Calculated properties

| crystal | symmetry | functional | result |
|---|---|---|---|
| Rb4LuSbCl12 | P4/mmm | r2SCAN+rVV10 shifted to the HSE06 gap | refractive index in the long-wavelength limit 1.77; electronic part of the relative permittivity (εel) 3.13; refractive index at a wavelength of 589 nm 1.84; birefringence Δn at long wavelengths 0.018; birefringence at 589 nm 0.036; photon energy hν at the 1 per micron onset of direct absorption 2.43 eV |
| HfCl2F2 | P2/c | r2SCAN+rVV10 shifted to the HSE06 gap | refractive index in the long-wavelength limit 1.68; electronic part of the relative permittivity (εel) 2.82; refractive index at a wavelength of 589 nm 1.70; birefringence Δn at long wavelengths 0.190; birefringence at 589 nm 0.210; reciprocal dispersive power 39 |
| ErCuSb₂ | P4/nmm | r²SCAN | ε2^inter(3 eV) 20; ε2^inter(5 eV) 8.7 |
| Pd₃CuZn₂ | P4/mmm | r²SCAN | average Bader volume per Pd atom 16.3 Å³; average Bader volume per Cu atom 11.2 Å³; average Bader volume per Zn atom 11.0 Å³ |
| C₁₂H₁₅N₃O | P-1 | r2SCAN+rVV10 | ⟨q_Bader⟩(C) 0.23 e; ⟨q_Bader⟩(H) 0.10 e; ⟨q_Bader⟩(O) -1.27 e; ⟨q_Bader⟩(N) -1.01 e |
| Ru₃GaGe₂ | P4/mmm | r²SCAN | G-modulus 79.8 GPa; Young's modulus (Y) 215 GPa; Poisson's ratio 0.35; density 10.6 g/cm^3; hydrostatic bulk modulus 231 GPa; universal anisotropy factor AU 1.2 |
| C10H8I3InO2 | P-1 | r2SCAN+rVV10 | 5s orbital population per In atom (occupied states) 1.0; occupied In 5s band centre relative to the VBM -5.42 eV; 5p orbital population per In atom (occupied states) 1.5; occupied In 5p band centre relative to the VBM -3.79 eV; 1s orbital population per H atom (occupied states) 0.7; occupied H 1s band centre relative to the VBM -5.90 eV |
| AuSn₃As | C2/m | r2SCAN+rVV10 | average Bader volume per Au atom 26.6 Å³; average Bader volume per Sn atom 26.1 Å³; average Bader volume per As atom 33.5 Å³ |
| La₃Rh₂Pd₂Ge₄ | Immm | r²SCAN | formation enthalpy -0.94 eV per atom |
| Hf15Zr | P-6m2 | r²SCAN | optical absorption per unit volume of a small spherical particle in water between 400 and 700 nm 11 μm²/μm³; optical absorption per unit volume of a small spherical particle in water between 700 and 1350 nm 4.5 μm²/μm³ |
| BaYAu₂Ge₂ | P-3m1 | r²SCAN | formation enthalpy -0.83 eV per atom |
| Na2Er2HfS6 | C2/m | r2SCAN shifted to the HSE06 gap | refractive index in the long-wavelength limit 2.29; electronic part of the relative permittivity (εel) 5.26; refractive index at a wavelength of 589 nm 2.43; birefringence Δn at long wavelengths 0.183; birefringence at 589 nm 0.236; reciprocal dispersive power 12 |